compound, case, method, remark, d_min(C_ads-Ta_surf) [angstrom], largest-magnitude change in C-C bond length on adsorption (signed) [angstrom], largest-magnitude change in C-H bond length on adsorption (signed) [angstrom]
"distorted cubic TaN(100), bare, with adsorbed C₂H₄", "not dissociated, surface concentration 0.65E14 cm-2", r2SCAN+rVV10, "the thin slab distorts; the surface is metastable, as it has a lower form", 2.21, 0.230, 0.015